DFT results

According to DFT-r2SCAN, monoclinic GaPtNiCa₂ (Cm) has an average volume per atom of 20.1 Å³/atom.